First-principles data

| Crystal | Space group | System | Theory | Remark | Result | expt. |
|---|---|---|---|---|---|---|
| Rh2Pd | I4/mmm | - | DFT-PBEsol | - | elastic Debye temperature 427.8 K | - |
| InSbSe2 | R-3m | (10-10) surface plane, 12.0 Å film | HSE12s | - | calculated band gap 0.4 eV | - |
| FeB-type TiB | - | - | DFT (LDA) | - | density of states within about 0.4 eV of the Fermi level 0.557 states/eV per atom | - |
| Gd2S3-type Y2O3 | - | (001) surface plane, 6.4 Å film | DFT-HSE06 | - | electron affinity 3.3 eV | Y2O3 (Ia-3): electron affinity = 1.84 eV |
| IrSbTe | P213 | - | DFT (LDA) | - | calculated smallest direct gap 1.124 eV | - |
| IrFe4Ru4 | I4/mmm | - | PET-OMat-S (machine-learned potential) | - | elastic Debye temperature 523.0 K | - |
| Mo5Se8Te2 | - | sheet | r²SCAN+rVV10 | - | ionization energy 5.4 eV | - |
| URhGa | P-62m | Pb_Ga, 16.7% Pb | DFT-HSE06 | - | density of states within about 0.4 eV of the Fermi level 0.477 states/eV per atom; spin polarisation near the Fermi level -2.49 %; net spin moment of the cell 13.87 μB; largest spin moment on one atom 1.976 μB | - |
| Ge3Bi12Si2Te19 | Cm | close pair | PET-OMat-S (machine-learned potential) | doubtful: it includes the strain energy of another functional's geometry | interaction energy of the pair (negative for attraction) -0.490 eV | - |
| In4GaP3Sb2 | I-4m2 | V_Sb^0, 30-atom cell, from the pure elements | SOGGA | doubtful: it includes the strain energy of another functional's geometry | formation energy 1.7 eV | - |
| RhNi3Si2 | Pmc21 | (010) surface plane, 20.7 Å film | HISS | doubtful | work function 4.7 eV | - |
| Sr6Ga9Al14Zn | C222 | - | DFT-r2SCAN | - | lattice constant a 6.228 Å; lattice constant b 18.68 Å; lattice constant c 11.03 Å | - |
| BaWFeP2 | I-4m2 | (100) surface plane, 5.8 Å film | PBEsol+SOC | - | density of states within about 0.2 eV of the Fermi level 0.694 states/eV per atom; largest spin moment on one atom 2.130 μB; largest orbital moment on one atom, in size 0.061 μB | - |
| K2MgCoH6 | P-3m1 | (11-20) surface plane, 8.6 Å film | DFT (LDA) | - | density of states within about 0.2 eV of the Fermi level 0.336 states/eV per atom | - |
| TaIrAl2 | P4/mmm | Zn substituting for Al, 1 in 16 | DFT (LDA) | - | density of states within about 0.4 eV of the Fermi level 0.261 states/eV per atom | - |
| TlCdAsBr6 | P312 | (11-20) surface plane, 10.4 Å film | DFT (LDA) | - | electron affinity 3.9 eV | - |
| Sn2PtS4Se2 | - | 2D form | DFT (LDA) | doubtful | ionization energy 6.1 eV | - |
| YClBr2 | C2/m | - | HLE17 | - | hole mass (harmonic mean over directions) 1.980 m_e | - |
| BeCd3Te3Se | R3m | - | DFT-PBEsol | - | electron effective mass 0.10 electron masses | - |
| Sn5Te6 | C2/m | (110) surface plane, 6.2 Å film | r²SCAN+D3(BJ)-ATM | - | surface energy 0.3 J/m² | - |
| Zn3Ta2O8 | C2/c | Lu_Ta, 1 in 4 | DFT-PBEsol | - | lattice constant a 8.927 Å; lattice constant b 8.454 Å; lattice constant c 9.660 Å; mean distance from the doped site to its 6 nearest neighbours 2.169 Å; change in volume per atom 2.163 % | - |
| BaAgF5 | P-1 | neutral F vacancy (site 3 of 5), 28-atom cell | r²SCAN+D3(BJ) | doubtful: a label or description may not fit the structure that was computed | largest spin moment on one atom 0.572 μB | - |
| FrZnAs | P-6m2 | (11-20) surface plane, 6.4 Å film | DFT-PBEsol | - | calculated band gap 0.9 eV | - |
| Ti3MoSi4 | Cmc21 | (110) surface, 11.7 Å film | BLYP | - | density of states within about 0.2 eV of the Fermi level 0.700 states/eV per atom | - |
| Fe | P6/mmm | (11-20) surface plane, 7.6 Å film | PBEsol+DMFT | - | largest lasting moment of a d shell in the paramagnet 1.503 μB; largest instantaneous moment of a d shell 2.277 μB; mass enhancement of the quasiparticles 2.768 | - |
| MnBiO4 | I41/amd | (110) surface plane, 7.7 Å film | DFT-PBEsol | - | magnetic moment 0.3 μB per atom | - |
| MgPtPdAg | Pmmm | neutral Pt vacancy, 32-atom cell, from the pure elements | DFT-HSE06 | doubtful: it includes the strain energy of another functional's geometry | formation energy 1.4 eV | - |
| Ag2CdSiTe4 | I-42m | - | MS-PBEl | - | hole mass (harmonic mean over directions) 0.179 m_e | - |
| Ti3Rh2Pt2 | C2/m | (001) surface, 18.8 Å film | DFT-r2SCAN | - | surface energy 2.0 J/m² | - |
| Cd2SSe | I-42d | (110) surface, 8.4 Å film | vdW-DF-cx | - | electron affinity 4.2 eV | - |
| EuHg3 | P63/mmc | (0001) surface plane, 10.1 Å film | DFT-r2SCAN | not the ground state | work function 3.6 eV | - |
| TiTa4NbGe3 | R3 | - | DFT-PBEsol | - | density of states within about 0.4 eV of the Fermi level 0.565 states/eV per atom; highest zone-centre vibration of the computed cell 279.2 cm⁻¹ | - |